{"formula": "monolayer Al2SSe2 in the α-In2Se3 structure with atomic sequence S–Al–Se–Al–Se from bottom to top", "case": "the polar form is the one with its fourfold metal below, in a form that is polar, but stacked as AbBaC, on the polar form's lattice", "xc": "r²SCAN", "remark": "not checked against measurements", "relative energy with respect to the polar structure [meV per 5-atom cell]": -4.91}
{"formula": "one-layer GaInSeTe2 sheet isostructural with α-In2Se3, atomic layers Te-Ga-Se-In-Te counted from the bottom", "case": "the polar form is the one with its fourfold metal below, in a form that is polar, but stacked as AbBaC, on the polar form's lattice", "xc": "GGA-PBEsol", "remark": "not checked against measurements; the gap closes away from the polar form, so it's sensitive to the k-mesh", "relative energy with respect to the polar structure [meV per 5-atom cell]": 22.10}
{"formula": "an α-In2Se3-type monolayer of GaInS2Se (S-Ga-Se-In-S from the bottom)", "case": "the polar form is the one with its fourfold metal below, in the reversed form with its fourfold metal above, on the polar form's lattice", "xc": "HSE06 on r2SCAN+rVV10 geometries", "remark": "not checked against measurements", "relative energy with respect to the polar structure [meV per 5-atom cell]": 380.80, "out-of-plane electrostatic potential difference Δφ, vacuum above minus below [V]": 1.307}
{"formula": "GaInTe3 quintuple layer of α-In2Se3 type (Te-In-Te-Ga-Te from the top)", "case": "the polar form is the one with its fourfold metal below, in a form with sixfold metals and the middle anion centred (AbCaB), on its own relaxed lattice", "xc": "GGA-PBEsol", "remark": "not checked against measurements; the gap closes away from the polar form, so it's sensitive to the k-mesh", "relative energy with respect to the polar structure [meV per 5-atom cell]": 233.72}
{"formula": "AlInS3 quintuple layer of α-In2Se3 type (S-In-S-Al-S from the top)", "case": "the polar form is the one with its fourfold metal below, in a form that is polar, but stacked as AbBaC, on the polar form's lattice", "xc": "r2SCAN+rVV10", "remark": "not checked against measurements", "relative energy with respect to the polar structure [meV per 5-atom cell]": -5.44}
{"formula": "α-In2Se3-type In2S2Se monolayer ordered S-In-S-In-Se upward", "case": "the polar form is the one with its fourfold metal below, in a form with the polarity reversed, on its own relaxed lattice", "xc": "r2SCAN+rVV10", "remark": "not checked against measurements", "relative energy with respect to the polar structure [meV per 5-atom cell]": -0.97}
{"formula": "α-In2Se3-type Ga2S2Se monolayer ordered S-Ga-S-Ga-Se upward", "case": "the polar form is the one with its fourfold metal below, in a form that is polar, but stacked as AbBaC, on the polar form's lattice", "xc": "GGA-PBEsol", "remark": "not checked against measurements", "relative energy with respect to the polar structure [meV per 5-atom cell]": 9.83}
{"formula": "an α-In2Se3-type monolayer of In2Se3", "case": "in a form with sixfold metals and the middle anion off-centre, on its own relaxed lattice", "xc": "r2SCAN+rVV10", "remark": "not checked against measurements", "relative energy with respect to the polar structure [meV per 5-atom cell]": -14.39}
{"formula": "α-In2Se3-like monolayer Ga2Se3", "case": "at +2% biaxial strain, in a form with both metals fourfold, on the polar form's lattice", "xc": "r2SCAN+rVV10", "remark": "not checked against measurements", "relative energy with respect to the polar structure [meV per 5-atom cell]": -3.08}
{"formula": "AlInSe3 quintuple layer of α-In2Se3 type (Se-In-Se-Al-Se from the top)", "case": "the polar form is the one with its fourfold metal below, in a form that is polar, but stacked as AbBaC, on its own relaxed lattice", "xc": "GGA-PBEsol", "remark": "not checked against measurements", "relative energy with respect to the polar structure [meV per 5-atom cell]": -2.40}
{"formula": "one-layer AlGaSeTe2 sheet isostructural with α-In2Se3, atomic layers Te-Al-Se-Ga-Te counted from the bottom", "case": "the polar form is the one with its fourfold metal below, in the reversed form with its fourfold metal above, on the polar form's lattice", "xc": "r2SCAN+rVV10", "remark": "not checked against measurements; the gap closes away from the polar form, so it's sensitive to the k-mesh; the polar form is unstable", "relative energy with respect to the polar structure [meV per 5-atom cell]": -309.50}
{"formula": "one-layer AlGaSSe2 sheet isostructural with α-In2Se3, atomic layers Se-Al-S-Ga-Se counted from the bottom", "case": "the polar form is the one with its fourfold metal below, in a form with sixfold metals and the middle anion centred (AbCaB), on its own relaxed lattice", "xc": "r2SCAN+rVV10", "remark": "not checked against measurements; the polar form has no barrier to reversal", "relative energy with respect to the polar structure [meV per 5-atom cell]": 312.58}